Q: What does r2SCANh give for orthorhombic caesium ferrate (#62)?
A: The formation energy from the elements is -1.48 eV/atom.

Task: estimate the DFT-r2SCAN result for trigonal Zr2WC3 (#164).
Answer: formation energy from the elements -0.64 eV/atom

Q: What does r2SCAN+D4 give for trigonal Ta4C3S2 (#164)?
A: The formation energy from the elements is -0.90 eV/atom.

Q: What does DFT-r2SCAN give for trigonal KTaO2F (#152)?
A: The formation energy from the elements is -2.82 eV/atom.